DFT results

Task: estimate the rev-vdW-DF2 result for the bond-breaking step CH₃OH* → CH₃* + OH* on Rh(111) with a pre-adsorbed (Cp) layer of 1.9 nm⁻² (1.57 nm² of surface per periodic cell) (remark: a lower path, on which other bonds change too, may exist).
Answer: C-O distance in the transition state (breaking bond) 1.95 Å, magnitude of the transition state's imaginary frequency (rigid slab) 590 cm-1, net Bader charge on the adsorbate in the transition state -0.21 e and zero-point correction to the forward barrier -0.10 eV

Task: estimate the rev-vdW-DF2 result for the surface step COOH* → CO* + OH* on Al-terminated ZrAl₃(110) with the D0₂₃ structure.
Answer: C-O distance in the transition state (breaking bond) 1.78 Å, magnitude of the transition state's imaginary frequency (rigid slab) 305 cm-1, net Bader charge on the adsorbate in the transition state -1.51 e and zero-point correction to the forward barrier -0.09 eV

Task: estimate the rev-vdW-DF2 result for the reaction HCOOH* → HCO* + OH* on Ru(10-15) precovered with 2.2 tmm per nm² (1.35 nm² cell, tmm: trimethylenemethane) (remark: the layer has a lower arrangement that the search missed; counts from the reactant's rearranged layer; the search may have missed a lower arrangement of the layer).
Answer: C-O distance in the transition state (breaking bond) 2.12 Å, magnitude of the transition state's imaginary frequency (rigid slab) 161 cm-1, net Bader charge on the adsorbate in the transition state -0.78 e and zero-point correction to the forward barrier -0.08 eV